Computed values

## LaHg2Bi [Fm-3m]
PBEsol results
ρ_calc: 11.59 g/cm^3
signed distance to the hull of all other phases (positive above): 66 meV atom⁻¹
electronic density of states at the Fermi level N(EF): 0.42 per eV per atom

## Hf2NbGe2 [P4/mbm]
r2SCAN results
ρ_calc: 11.00 g/cm^3
signed distance to the hull of all other phases (positive above): -5 meV atom⁻¹
cohesive energy: 6.16 eV atom⁻¹
electronic density of states at the Fermi level N(EF): 0.36 per eV per atom

## BeAl2SiN4 [Pc]
r²SCAN+rVV10 results
ρ_calc: 3.28 g/cm^3
signed distance to the hull of all other phases (positive above): 20 meV atom⁻¹
cohesive energy: 5.97 eV atom⁻¹

## Mg2GeO4 [Pnma]
r²SCAN+U results
ρ_calc: 4.04 g/cm^3
signed distance to the hull of all other phases (positive above): 18 meV atom⁻¹
measured: density = 4.018 g/cm³ (olivine, 298 K)

## Mo6FeNi3N2 [P21]
r2SCAN results
ρ_calc: 9.49 g/cm^3
signed distance to the hull of all other phases (positive above): 20 meV atom⁻¹
cohesive energy: 5.40 eV atom⁻¹
electronic density of states at the Fermi level N(EF): 0.59 per eV per atom

## kesterite Cu2ZnGeS4 [I-4]
r²SCAN+rVV10 results
ρ_calc: 4.46 g/cm^3
signed distance to the hull of all other phases (positive above): -7 meV atom⁻¹
cohesive energy: 3.86 eV atom⁻¹
measured: Cu2ZnGeS4 (orthorhombic wurtz-stannite, Pmn21): density = 4.37 g/cm³ (observed)

## TaSbO4 [P-1]
r2SCAN results
ρ_calc: 7.33 g/cm^3
signed distance to the hull of all other phases (positive above): 46 meV atom⁻¹
cohesive energy: 5.99 eV atom⁻¹
measured: TaSbO4 (stibiotantalite, Pna21): density = 7.5 g/cm³ (single crystal, specific gravity)

## PtSiSb [Pbca]
r²SCAN+rVV10 results
ρ_calc: 9.88 g/cm^3
signed distance to the hull of all other phases (positive above): -24 meV atom⁻¹
cohesive energy: 5.10 eV atom⁻¹

## Cs5ReO6 [C2/m]
rev-vdW-DF2 results
ρ_calc: 6.06 g/cm^3
signed distance to the hull of all other phases (positive above): -13 meV atom⁻¹

## α-dicalcium silicate [P-3m1]
r2SCAN results
ρ_calc: 2.93 g/cm^3
signed distance to the hull of all other phases (positive above): 103 meV atom⁻¹
cohesive energy: 6.11 eV atom⁻¹
measured: density = 2.96 g/cm³ (α, 1773 K, X-ray powder diffraction)

## Ag2BeSnS4 [I-42m]
r²SCAN+rVV10 results
ρ_calc: 4.70 g/cm^3
signed distance to the hull of all other phases (positive above): 51 meV atom⁻¹
cohesive energy: 3.76 eV atom⁻¹

## α-tungsten carbide
r2SCAN results
ρ_calc: 15.57 g/cm^3
signed distance to the hull of all other phases (positive above): -152 meV atom⁻¹
electronic density of states at the Fermi level N(EF): 0.136 per eV per atom
measured: density = 15.7 g/cm³ (α, hexagonal, 293 K)

## scandium oxysulfide [P63/mmc]
r2SCAN results
ρ_calc: 3.78 g/cm^3
signed distance to the hull of all other phases (positive above): -34 meV atom⁻¹
cohesive energy: 6.68 eV atom⁻¹

## δ-strontium metasilicate
r2SCAN results
ρ_calc: 3.84 g/cm^3
signed distance to the hull of all other phases (positive above): 16 meV atom⁻¹
cohesive energy: 6.23 eV atom⁻¹
measured: SrSiO3 (hexagonal SrSiO3): density = 3.65 g/cm³ (single crystal)

## Sc3Co2Ga9 [Immm]
r2SCAN results
ρ_calc: 6.63 g/cm^3
signed distance to the hull of all other phases (positive above): 32 meV atom⁻¹
cohesive energy: 3.85 eV atom⁻¹
electronic density of states at the Fermi level N(EF): 0.19 per eV per atom

## Ge3Si [P-4m2]
r2SCAN results
ρ_calc: 4.63 g/cm^3
signed distance to the hull of all other phases (positive above): 8 meV atom⁻¹
cohesive energy: 4.07 eV atom⁻¹

## Mo2CoBe3 [P63/mmc]
r2SCAN results
ρ_calc: 7.16 g/cm^3
signed distance to the hull of all other phases (positive above): -7 meV atom⁻¹
cohesive energy: 4.82 eV atom⁻¹
electronic density of states at the Fermi level N(EF): 0.31 per eV per atom

## CdMnGa4Se8 [P-4]
r²SCAN+rVV10 results
ρ_calc: 5.10 g/cm^3
signed distance to the hull of all other phases (positive above): 1 meV atom⁻¹
cohesive energy: 3.50 eV atom⁻¹

## KPt4Ge2 [P42/mnm]
r2SCAN results
ρ_calc: 12.96 g/cm^3
signed distance to the hull of all other phases (positive above): 16 meV atom⁻¹
cohesive energy: 4.91 eV atom⁻¹
electronic density of states at the Fermi level N(EF): 0.31 per eV per atom

## Ba2ThS6 [P42/nmc]
r²SCAN+rVV10 results
ρ_calc: 4.80 g/cm^3
signed distance to the hull of all other phases (positive above): -3 meV atom⁻¹
cohesive energy: 5.20 eV atom⁻¹

## Mg4CdSe5 [I-4]
r²SCAN+rVV10 results
ρ_calc: 3.79 g/cm^3
signed distance to the hull of all other phases (positive above): 19 meV atom⁻¹
cohesive energy: 3.51 eV atom⁻¹

## Mn3Ga2Al [Cmmm]
r2SCAN results
ρ_calc: 6.54 g/cm^3
signed distance to the hull of all other phases (positive above): 0 meV atom⁻¹
cohesive energy: 3.43 eV atom⁻¹
electronic density of states at the Fermi level N(EF): 0.34 per eV per atom

## CoPt3 [Pm-3m]
r²SCAN+rVV10 results
ρ_calc: 18.66 g/cm^3
signed distance to the hull of all other phases (positive above): -2 meV atom⁻¹
cohesive energy: 5.97 eV atom⁻¹
electronic density of states at the Fermi level N(EF): 0.79 per eV per atom

## ScTiB4 [P6/mmm]
r2SCAN results
ρ_calc: 4.07 g/cm^3
signed distance to the hull of all other phases (positive above): 2 meV atom⁻¹
cohesive energy: 6.57 eV atom⁻¹
electronic density of states at the Fermi level N(EF): 0.24 per eV per atom

## VPt8 [I4/mmm]
r2SCAN results
ρ_calc: 19.85 g/cm^3
signed distance to the hull of all other phases (positive above): -31 meV atom⁻¹
cohesive energy: 5.86 eV atom⁻¹
electronic density of states at the Fermi level N(EF): 1.05 per eV per atom

## Sc2O2Se [P63/mmc]
r2SCAN results
ρ_calc: 4.66 g/cm^3
signed distance to the hull of all other phases (positive above): 0 meV atom⁻¹
cohesive energy: 6.48 eV atom⁻¹

## Mg3Ag3Ga8 [Pm-3m]
r2SCAN results
ρ_calc: 5.85 g/cm^3
signed distance to the hull of all other phases (positive above): 199 meV atom⁻¹
cohesive energy: 2.51 eV atom⁻¹
electronic density of states at the Fermi level N(EF): 0.39 per eV per atom

## Mn3Al5 [P4/mmm]
r2SCAN results
ρ_calc: 4.37 g/cm^3
signed distance to the hull of all other phases (positive above): 47 meV atom⁻¹
cohesive energy: 3.69 eV atom⁻¹
electronic density of states at the Fermi level N(EF): 0.32 per eV per atom

## PrGeH [Cmcm]
r2SCAN results
ρ_calc: 6.68 g/cm^3
signed distance to the hull of all other phases (positive above): -85 meV atom⁻¹
electronic density of states at the Fermi level N(EF): 0.16 per eV per atom

## Pd2NbAl [Fm-3m]
r2SCAN results
ρ_calc: 8.80 g/cm^3
signed distance to the hull of all other phases (positive above): 146 meV atom⁻¹
cohesive energy: 5.04 eV atom⁻¹
electronic density of states at the Fermi level N(EF): 0.55 per eV per atom

## ScSeS [Cmcm]
r²SCAN+rVV10 results
ρ_calc: 3.96 g/cm^3
signed distance to the hull of all other phases (positive above): 78 meV atom⁻¹
cohesive energy: 5.03 eV atom⁻¹
electronic density of states at the Fermi level N(EF): 0.09 per eV per atom

## GaMoO2 [P2/c]
r2SCAN results
ρ_calc: 7.13 g/cm^3
signed distance to the hull of all other phases (positive above): 270 meV atom⁻¹
cohesive energy: 4.98 eV atom⁻¹
electronic density of states at the Fermi level N(EF): 0.19 per eV per atom